DFT results

crystal & case & functional & remark & XPS chemical shift of Ta 4f7/2 from the substrate component [eV] \\
\hline
clean cubic TaN(100) in a distorted geometry & surface Ta atom (bonded to 5 N, and to O of the adsorbate; 0.4 Å below the adsorbate-free surface's top heavy atom) beside intact adsorbed acetone, surface coverage 0.65 nm⁻² & PBEsol ΔSCF on r²SCAN+rVV10 geometries & its lab check passed, but had no case like this; the thin slab distorts; the surface is metastable, as it has a lower form; the slab is probably too thin, so it may be 0.4 eV off & 0.09 \\